Computed values

Q: What does DFT-r2SCAN give for an O atom (bonded to 1 In and 3 Zn; 3.60 Å from the defect) at interstitial H (charge +1; as a hydroxyl; nearest metals In at 2.6 Å, In at 2.7 Å, In at 2.8 Å, Zn at 3.0 Å and In at 3.1 Å) in amorphous In-Zn-O with In:Zn = 1:1 (remark: not checked against measurements; a learned potential made the glass; without the cell's charged background, about 0.2 eV higher per unit of positive charge; with the core hole its sign may differ)?
A: The initial-state O 1s binding-energy shift (relative to its element's mean in the defect-free film) is 0.24 eV and the initial-state O 1s binding-energy shift (relative to the same atom without the defect) is -0.09 eV.